Task: estimate the GGA-PBEsol result for NaInSe2 [R-3m, No. 166] (ε_[1-100] = -1.2%, uniaxial).
Answer: energy difference ΔE with respect to the unstrained lattice 0.833 meV per atom and uniaxial stress σ (positive in tension) -0.894 GPa

Task: estimate the MACE-MPA-0 (machine-learned potential) result for PtNi7Ge2Si6 [Pm, No. 6] ((010) biaxial strain, ε = +1.2%).
Answer: energy difference ΔE with respect to the unstrained lattice 1.500 meV per atom and mean in-plane stress (negative in compression) 1.550 GPa

Q: What does PET-OMAD-S+D3(BJ) (machine-learned potential) give for Li5AgCl6 [C2/m] (+1% biaxial strain in the (010) plane)?
A: The energy difference ΔE with respect to the unstrained lattice is 0.787 meV per atom and the mean in-plane stress (negative in compression) is 0.782 GPa.

Q: What does PET-OMAD-S (machine-learned potential) give for A15 Mo3Al [Pm-3n, No. 223] ((001) biaxial strain, ε = +2.4%)?
A: The energy difference ΔE with respect to the unstrained lattice is 25.32 meV per atom and the mean in-plane stress (negative in compression) is 10.87 GPa.

Task: estimate the SevenNet-0 (machine-learned potential) result for niobium phosphide [I41md, No. 109] ((110) biaxial strain, ε = +1.5%).
Answer: energy difference ΔE with respect to the unstrained lattice 6.257 meV per atom and mean in-plane stress (negative in compression) 3.991 GPa

Task: estimate the PET-OMat-S (machine-learned potential) result for KInSe2 [I-42d] (+2% biaxial strain in the (001) plane, other dimensions held).
Answer: energy difference ΔE with respect to the unstrained lattice 5.126 meV per atom and mean in-plane stress (negative in compression) 1.124 GPa

Task: estimate the LDA result for γ-HAlO2 [Cmc21, No. 36] ((010) biaxial strain, ε = +0.8%).
Answer: energy difference ΔE with respect to the unstrained lattice 1.272 meV per atom and mean in-plane stress (negative in compression) 3.284 GPa

Task: estimate the SevenNet-0 (machine-learned potential) result for a 2D sheet of ordered W0.5Mo0.5S2 (+2% in-plane uniaxial strain perpendicular to the shortest lattice vector).
Answer: energy difference ΔE with respect to the unstrained lattice 2.988 meV per atom and uniaxial stress (tension positive) 1.628 N/m

Q: What does MACE-MPA-0 (machine-learned potential) give for MnCoAs [P4/nmm, No. 129] ((001) biaxial strain, ε = +2%)?
A: The energy difference ΔE with respect to the unstrained lattice is 5.649 meV per atom and the mean in-plane stress (negative in compression) is 3.183 GPa.

Task: estimate the GGA-PBEsol result for Na2PO8Cl [P3] (+3% uniaxial strain along [0001]).
Answer: energy difference ΔE with respect to the unstrained lattice 0.675 meV per atom and uniaxial stress σ (positive in tension) 0.259 GPa

Q: What does MACE-MPA-0+D3(BJ) (machine-learned potential) give for B3N2P [Cm, No. 8] (+2.4% strain along [010], no Poisson relaxation) (remark: doubtful: it relaxed to a cell whose proportions differ from the given one's by over 8%)?
A: The energy difference ΔE with respect to the unstrained lattice is 4.657 meV per atom and the uniaxial stress σ (positive in tension) is 8.081 GPa.

Q: What does PET-OMat-S (machine-learned potential) give for cubic perovskite barium stannate (ε_[110] = +0.75%, uniaxial)?
A: The energy difference ΔE with respect to the unstrained lattice is 0.538 meV per atom and the uniaxial stress σ (positive in tension) is 1.577 GPa.

Task: estimate the PET-OMAD-S+D3(BJ) (machine-learned potential) result for ordered Mg0.5Zn0.5O [P3m1, No. 156] (biaxially strained by +2% in the (10-10) plane, cell otherwise fixed).
Answer: energy difference ΔE with respect to the unstrained lattice 7.955 meV per atom and mean in-plane stress (negative in compression) 5.322 GPa

Task: estimate the PET-MAD-S 1.6 (machine-learned potential) result for ordered W0.75Mo0.25O3 [P4, No. 75] (biaxially strained by -3.6% in the (100) plane, cell otherwise fixed).
Answer: energy difference ΔE with respect to the unstrained lattice 22.18 meV per atom and mean in-plane stress (negative in compression) -8.028 GPa

Q: What does PET-OMAD-S (machine-learned potential) give for GeSi2 [Cm] (-2% uniaxial strain along [010])?
A: The energy difference ΔE with respect to the unstrained lattice is 3.336 meV per atom and the uniaxial stress σ (positive in tension) is -2.596 GPa.

Q: What does MACE-MPA-0 (machine-learned potential) give for a 2D sheet of CdNi2Br6 (+1% in-plane uniaxial strain perpendicular to the shortest lattice vector)?
A: The energy difference ΔE with respect to the unstrained lattice is 0.424 meV per atom and the uniaxial stress (tension positive) is 0.318 N/m.

Task: estimate the GFN1-xTB (tight binding) result for CuAu-ordered GaAlAs2 [P-4m2] (+1.5% uniaxial strain along [100]).
Answer: energy difference ΔE with respect to the unstrained lattice 1.198 meV per atom and uniaxial stress σ (positive in tension) 1.097 GPa

Task: estimate the SevenNet-l3i5 (machine-learned potential) result for Bi2Te [P-3m1, No. 164] ((0001) biaxial strain, ε = +0.75%).
Answer: energy difference ΔE with respect to the unstrained lattice 0.599 meV per atom and mean in-plane stress (negative in compression) 0.354 GPa

Q: What does GGA-PBEsol give for AuSn2 [I4/mmm, No. 139] ((001) biaxial strain, ε = -3.6%)?
A: The energy difference ΔE with respect to the unstrained lattice is 18.18 meV per atom and the mean in-plane stress (negative in compression) is -3.161 GPa.

Q: What does SevenNet-l3i5 (machine-learned potential) give for Sc5AlN6 [C2/m, No. 12] ((001) biaxial strain, ε = +1%)?
A: The energy difference ΔE with respect to the unstrained lattice is 3.045 meV per atom and the mean in-plane stress (negative in compression) is 4.347 GPa.

Q: What does LDA give for ordered Si0.25Ge0.75C [P-43m, No. 215] (biaxially strained by +3% in the (111) plane, cell otherwise fixed)?
A: The energy difference ΔE with respect to the unstrained lattice is 32.37 meV per atom and the mean in-plane stress (negative in compression) is 14.41 GPa.

Q: What does SevenNet-0 (machine-learned potential) give for ZrSn3C4 [P-43m, No. 215] (ε_[001] = +0.5%, uniaxial)?
A: The energy difference ΔE with respect to the unstrained lattice is 0.146 meV per atom and the uniaxial stress σ (positive in tension) is 0.572 GPa.

Task: estimate the r2SCAN+rVV10 result for indium(I) bromide [Cmcm, No. 63] (ε_[100] = +2%, uniaxial).
Answer: energy difference ΔE with respect to the unstrained lattice 0.475 meV per atom and uniaxial stress σ (positive in tension) 0.261 GPa

Q: What does MACE-MPA-0+D3(BJ) (machine-learned potential) give for Cd4ZnSe4Te [R3m] (+1% uniaxial strain along [0001])?
A: The energy difference ΔE with respect to the unstrained lattice is 0.499 meV per atom and the uniaxial stress σ (positive in tension) is 0.561 GPa.

Q: What does SevenNet-0 (machine-learned potential) give for Ni3Ag3Sn2 [Pmm2, No. 25] ((010) biaxial strain, ε = -1%)?
A: The energy difference ΔE with respect to the unstrained lattice is 0.860 meV per atom and the mean in-plane stress (negative in compression) is -0.849 GPa.

Q: What does CHGNet 0.3.0+D3(BJ) (machine-learned potential) give for GaS [P-6m2] (-1.5% biaxial strain in the (0001) plane)?
A: The energy difference ΔE with respect to the unstrained lattice is 3.846 meV per atom and the mean in-plane stress (negative in compression) is -1.844 GPa.

Q: What does PET-OMat-S (machine-learned potential) give for ordered Ge0.5Si2.5N4 [I-4, No. 82] ((100) biaxial strain, ε = +3%)?
A: The energy difference ΔE with respect to the unstrained lattice is 20.27 meV per atom and the mean in-plane stress (negative in compression) is 10.52 GPa.

Q: What does r²SCAN give for Cs2SrV4O12 [P4/mmm] (+3% uniaxial strain along [001])?
A: The energy difference ΔE with respect to the unstrained lattice is 3.131 meV per atom and the uniaxial stress σ (positive in tension) is 1.881 GPa.

Task: estimate the GGA-PBEsol result for ordered Ge0.75Si0.25 [P-6m2, No. 187] (ε_[0001] = +2%, uniaxial).
Answer: energy difference ΔE with respect to the unstrained lattice 4.243 meV per atom and uniaxial stress σ (positive in tension) 3.089 GPa

Q: What does PET-MAD-S 1.6+D3(BJ) (machine-learned potential) give for ordered Hf0.5Zr0.25Ti0.25O2 [C222, No. 21] ((001) biaxial strain, ε = +1.5%)?
A: The energy difference ΔE with respect to the unstrained lattice is 3.298 meV per atom and the mean in-plane stress (negative in compression) is 2.652 GPa.

Task: estimate the r²SCAN result for chalcopyrite CuGaS2 [I-42d] (+2.4% biaxial strain in the (100) plane, other dimensions held).
Answer: energy difference ΔE with respect to the unstrained lattice 11.26 meV per atom and mean in-plane stress (negative in compression) 4.046 GPa

Task: estimate the Stillinger-Weber (force field) result for ordered Cd0.5Zn0.5S0.5Se0.5 [P3m1, No. 156] (biaxially strained by +1% in the (0001) plane, cell otherwise fixed).
Answer: energy difference ΔE with respect to the unstrained lattice 2.386 meV per atom and mean in-plane stress (negative in compression) 1.591 GPa